2H-CuYO2 (space group No. 194), Cu-site Bi (BiCu), substitution level 1/8 | GGA-PBEsol | substitution energy 1.58 eV
Sn2Ni4Ca (space group No. 140), Ni-site Pt (PtNi), substitution level 1/16 | PET-OMat-S (machine-learned potential) | substitution energy -0.58 eV
SnIr2La5 (space group No. 69), Sn-site Bi (BiSn), substitution level 1/4 | AM05 (remark: doubtful: it includes the strain energy of another functional's geometry) | substitution energy -0.26 eV
TiZr3SeTe7 (space group No. 156), Te-site Bi (BiTe) (site 6 of 7), substitution level 1/21 | rVV10 | substitution energy 1.44 eV